crystal; space group; method; remark; mixing enthalpy with respect to I4/mmm YTi2Co2 and I4/mmm DyTi2Co2 [meV/atom]
DyYTi4Co4; Cmmm; r2SCAN meta-GGA; doubtful; 214.4